(Be, Ti)-codoped w-GaN with Be on 8.33% and Ti on 8.33% of cation sites, stress-free, Ga40Be4Ti4N48 SQS supercell, one configuration
functional: PBEsol
remark: not checked against measurements
static k value perpendicular to the c-axis at fixed strain: 11.03
static dielectric constant parallel to c at constant strain, ε_∥^S: 12.97

alpha-quartz SiO2 (space group P3221), Cr on Si's site, in its lowest form at each charge
functional: DD-r²SCAN
remark: not checked against measurements
relaxation volume ΔV_rel of the -1 charge state, Fermi energy at the valence band edge: 16.8 Å3
V_rel (q = -1, E_F = CBM): -3.9 Å3

cleavage of the MoCl3–I bond in gas-phase MoCl3I
functional: r²SCAN-D4//ωB97X-D3(BJ)
remark: not checked against measurements
BDE at 0 K: 2.38 eV

carbon (space group Fd-3m, cubic), migration of the As interstitial, path: the lowest for long-range travel, charge +1
functional: PBEsol
remark: a change of spin could lower the barrier; the same calculation in r2SCAN missed its lab check
migration volume ΔV_m = ∂E_m/∂P: 0.6 Å3
biaxial strain sensitivity of the activation energy for migration, (001) plane, tension positive, signed minimum over orientations: -278 meV/%
maximum ∂E_m/∂ε_biax over orientations, (001) plane, tensile strain positive: 201 meV/%
min. dE_m/dε over orientations (uniaxial stress ∥ [110], tensile ε > 0): -141 meV/%
(∂E_m/∂ε)_max over orientations, uniaxial stress along [110], tension positive: 115 meV/%

tetragonal (P42/nmc) Hf0.5Zr0.5O2 with Ce on 12.5% of the cation sites, stress-free, one quasi-random Hf14Zr14Ce4O64 cell
functional: r²SCAN+rVV10
pseudocubic lattice parameter, shortest axis: 5.109 Å
intermediate edge length of the pseudocubic cell: 5.113 Å
longest pseudocubic lattice parameter: 5.220 Å

GaN in the NaCl (B1) structure containing 33.3% dysprosium on the metal sites, stress-free, Ga32Dy16N48 SQS supercell, one configuration
functional: LDA
remark: the same calculation in r2SCAN+rVV10 missed its lab check
energy difference from the wurtzite phase, E − E_wurtzite: 407.3 meV per formula unit

the gas-phase reaction Rh(acac)(cod) → Rh(acac) + cod, acac: acetylacetonate, cod: 1,5-cyclooctadiene
functional: a collision-limit estimate on r²SCAN-D4//PBE0-D3(BJ) with Lindemann falloff
remark: not checked against measurements; a ground state's spin is unsure
upper bound on the rate constant as log10(k/s⁻¹), 300 °C, 100 Pa N2: -15.4

heavily Be-doped GaN (P6₃mc) at a doping level of 9.2×10²⁰ cm⁻³ (2.08% of Ga replaced), regularly spaced neutral dopants, constrained to the pristine r2SCAN cell
functional: r2SCAN
remark: not checked against measurements
mean linear eigenstrain of the cell: -0.219 %
Δc/c upon cell relaxation: -0.191 %
in-plane lattice strain (⊥ c) on relaxing the cell: -0.234 %
Δa/a per unit doping concentration: -2.40 Å3
calculated lattice-strain component of ΔE_g upon doping: 0.043 eV

one Li atom on a free-standing 1H-WSe2 monolayer with a top-bottom Se vacancy pair at the closest possible separation
functional: HSE06+rVV10 on r²SCAN+rVV10 geometries
remark: the same calculation in r2SCAN+rVV10 missed its lab check
E_ads at the most favorable site, referenced to the isolated atom, positive for binding: 2.31 eV
energy of the lowest-energy site referenced to the adatom on the pristine sheet: -1.13 eV

O vacancy in the vicinity of the a-In3GaZn2O8/a-Al2O3 interface, 3.2 Å from interface 1 in a-Al2O3, coordinated by 3 Al
functional: HSE06
remark: one site in one model; one charge is only metastable; not converged with the cell's size; a lower structure may be missing; this method missed its lab check
thermodynamic charge-state transition energy (+2/+1) measured from the valence band top of amorphous In3GaZn2O8: 4.43 eV
conduction band minimum of amorphous In3GaZn2O8 minus the (+2/+1) charge transition level: -2.17 eV
thermodynamic charge-state transition energy (+2/+1) measured from the valence band top of amorphous Al2O3: 4.41 eV
conduction band minimum of amorphous Al2O3 minus the (+2/+1) charge transition level: 1.02 eV
thermodynamic charge-state transition energy (+2/0) measured from the valence band top of amorphous In3GaZn2O8: 3.56 eV
conduction band minimum of amorphous In3GaZn2O8 minus the (+2/0) charge transition level: -1.30 eV

clean Cu(100) surface after uptake of 3.9 H atoms/nm², surface area of 1.01 nm² per cell
functional: r²SCAN+rVV10
average Bader charge, before surface modification, on surface Cu atoms that receive 1 added H: -0.02 e
average Bader charge on surface Cu atoms with 1 added H, after surface modification: 0.06 e
starting mean length of the surviving Cu–Cu back bonds at surface Cu to which 1 added H will be bonded: 2.499 Å
mean d(Cu–Cu) of intact back bonds, post-modification, surface Cu with 1 added H: 2.512 Å

rhodium triphosphide (space group Im-3, cubic)
functional: rev-vdW-DF2
remark: not checked against measurements
formation free energy at 200 °C with harmonic phonons, referenced to solid Rh and black phosphorus: -0.569 eV per atom
formation free energy at 300 °C with harmonic phonons, referenced to solid Rh and black phosphorus: -0.562 eV per atom
formation free energy at 400 °C with harmonic phonons, referenced to solid Rh and black phosphorus: -0.556 eV per atom

aqueous conversion of [Ni(C3H2O4)2(H2O)2]²⁻ (octahedral, triplet, ligand bound by 4 carboxyl O) to [Ni(C3H2O4)2]²⁻ (square planar, singlet, ligand bound by 4 carboxyl O), balanced by liquid water; ligand, in any protonation state: malonate
functional: ωB97M-V/SMD//B3LYP-D4 with no outer waters
remark: not checked against measurements
standard Gibbs free energy change at 25 °C: 70.0 kJ mol⁻¹

amorphous Al2O3 with 7.2 OH groups/nm², Cl atom (in Cl2HSi; bonded to Si; one of 2 alike) of reacted SiHCl3 (split into Cl2H2OSi (with OH from the slab, with no bond to the surface) and Cl (on Al)), surface coverage 0.90 nm⁻²
functional: r²SCAN+rVV10
remark: one small patch, and a learned potential made the glass; the surface is metastable, as it has a lower form; other products may be lower
length of the Cl–Si bond: 2.03 Å
Δz above the uppermost heavy atom of the adsorbate-free surface: 0.7 Å

SiH4 on hydroxylated monoclinic HfO2(001) with 7.6 bridging OH per nm², intact molecule, surface coverage 0.95 nm^-2
functional: r²SCAN+rVV10
total Bader charge summed over the adsorbate atoms, net of nuclear charge: 0.01 e
shift in the local vacuum level above the surface upon adsorption: -0.09 eV

the gas-phase silylation Cu(dmap)2 + SiH4 → Cu(SiH3)(dmap) + Hdmap, Hdmap: 1-dimethylamino-2-propanol, dmap: 1-dimethylamino-2-propoxide
functional: PW6B95-D3(BJ)//ωB97X-D3(BJ)
remark: not checked against measurements; the saddle lies below the separated products
ΔH‡ (298 K, doublet path, vs. separated reactants): 86.3 kJ mol⁻¹